bismuth pyrotitanate (P2<sub>1</sub>), temperature: 300; PET-MAD, anharmonic (SCPH), on a structure that the potential relaxed and DFT didn't; anharmonicity σ, without zero-point motion, at 300 K by SCPH in a learned potential: 0.27